First-principles data

Crystal	Space group	Case	Theory	Result
zinc monoxide	-	P_O defect, charge 0, spin 1/2, about C1 symmetry, nucleus: Zn with 3 O at 1.95 to 1.98 Å and 1 P at 2.29 Å, 2.29 Å from the atom with the most spin	HSE06	quadrupole coupling eQVzz/h of ⁶⁷Zn 14.3 MHz; field-gradient asymmetry η 0.81; net spin on the atom (in its Voronoi cell) 0.053 electrons; net s spin on the atom (in its PAW sphere) 0.003 electrons; net p spin on the atom (in its PAW sphere) 0.016 electrons; net d spin on the atom (in its PAW sphere) 0.018 electrons
ZnGaInO4	No. 10	Tc-for-Ga substitution, Ga and Zn ordered in rows, charge +3, spin 1/2, about Cs symmetry, nucleus: Zn with 4 O at 1.91 to 2.07 Å, 3.34 Å from the atom with the most spin, mean of 2 alike	PBEsol on HSE06 geometries	quadrupole coupling eQVzz/h of ⁶⁷Zn 14.7 MHz; net spin on the atom (in its Voronoi cell) 0.001 electrons